First-principles data

IrO₂ (iridium(IV) oxide) [P4₂/mnm, #136], uniaxial [001] strain of -1%
functional: PBEsol
near-Fermi-level density of states (DOS, window half-width ≈ 0.2 eV): 0.469 states/eV per atom
energy difference ΔE with respect to the unstrained lattice: 1.684 meV per atom
uniaxial normal stress (compression negative): -5.049 GPa